First-principles data

## zincblende CuBr
HSE06 hybrid DFT results
calculated band-gap energy: 2.1 eV
experimental value: band gap 3.08 eV

## Sn₃Ge₃SeS₃Te₂ in Cm
HSE06 hybrid DFT results
calculated band-gap energy: 0.3 eV

## YRh₂Sn in I4/mmm
HSE06 hybrid DFT results
calculated band-gap energy: 0.0 eV

## InGaSc₂N₄ in R3m, in the InGaAl₂N₄ lattice
HSE06 hybrid DFT results
calculated band-gap energy: 3.0 eV

## VMo₃ in P4/mmm
HSE06 hybrid DFT results
calculated band-gap energy: 0.0 eV

## BaZn₂O₃ in Immm
r²SCAN+D3(BJ) results
calculated band-gap energy: 2.1 eV

## HfC2 in P6/mmm
HSE06 hybrid DFT results
calculated band-gap energy: 0.0 eV

## Sc₂Cu₃Zn in P-3m1
HSE06 hybrid DFT results
calculated band-gap energy: 0.0 eV

## Ta₃NbCo₄Si₄ in P-43m
M06-SX results
calculated band-gap energy: 1.9 eV

## AuHg2AlS4 in I-42m, on the lattice of AgHg2AlS4
r2SCAN meta-GGA results
calculated band-gap energy: 0.3 eV

## WCu₆Sn in P4/mmm
HSE06 hybrid DFT results
calculated band-gap energy: 0.0 eV

## Sc2S3 in R-3c
GW (G₀W₀@r²SCAN) results
calculated band-gap energy: 3.1 eV
experimental value: Sc2S3 (Fddd): band gap 2.8 eV